MnBiSbTe$_{4}$ (space group R3m), two-dimensional (2D) nanosheet, layer count 1
functional: PBE+D3(BJ)
E$_{vac}$ − E$_{VBM}$: 4.45 eV

TiRuNiAl (space group P4mm), (110) surface plane, slab thickness = 10.7 Å
functional: PBEsol
WF: 4.58 eV

InTe (space group P-6m2), two-dimensional (2D) nanosheet, layer count 1
functional: PBEsol
electron affinity (EA): 3.95 eV

In$_{3}$AlGaN$_{2}$Sb$_{3}$ (space group Cm), (010) surface plane, slab thickness = 6.0 Å
functional: PBE
theoretical direct band gap: 0.251 eV

ordered Ba$_{0.5}$Sr$_{0.5}$Zr$_{0.5}$Ti$_{0.5}$O$_{3}$ (space group Pmm2)
functional: SevenNet-0 (machine-learned potential)
Hill shear modulus: 70.61 GPa
modulus of elasticity (Hill average): 178.3 GPa
largest normal-mode wavenumber at the simulation cell's Brillouin-zone center: 754.6 1/cm
Poisson's ratio (Hill): 0.263
speed of sound (longitudinal, polycrystalline): 6.369 km s⁻¹
polycrystalline shear wave velocity: 3.613 km s⁻¹

YSc$_{2}$AlGa$_{2}$N$_{6}$ (space group Pmm2)
functional: PBE
remark: doubtful: the cell and its end members may not have kept one structure
energy of mixing ΔE$_{mix}$ (reference states: YSc$_{3}$Ga$_{2}$N$_{6}$ and YAl$_{3}$Ga$_{2}$N$_{6}$, both in space group Pmm2): 18.71 meV per atom

Si$_{3}$CGe$_{2}$ (space group P3m1), neutral vacancy on the Ge sublattice (VGe) (site 2 of 2), 24-atom simulation cell, with respect to the elemental phases
functional: PBE
remark: doubtful: it includes the strain energy of another functional's geometry
E$_{f}$: 0.60 eV

MgAl3B8 (space group Pmmm), neutral Mg-on-Al antisite (site 2 of 2), 48-atom cell, from the pure elements
functional: PET-OMat-S (machine-learned potential)
E$_{f}$: -0.41 eV

InGaSb2 (space group P3m1)
functional: PBEsol
enthalpy of formation: -0.08 eV/atom

YScN$_{2}$ (space group C2/m)
functional: PBEsol
enthalpy of formation: -1.90 eV/atom

LiAuSn, thin (10-10)-oriented layer, approx. thickness 8 Å, Mg instead of the outermost Sn
functional: PBEsol
density of states N(E) averaged over approximately E$_{F}$ ± 0.2 eV: 0.343 states/eV per atom

TaWO$_{4}$ (space group Cmmm), (100) surface plane, slab thickness = 14.0 Å
functional: PBEsol
nearest-neighbor distance averaged over all atoms: 1.973 Å
film thickness measured between the outermost atomic centers: 13.59 Å
minimum distance between any two atoms: 1.864 Å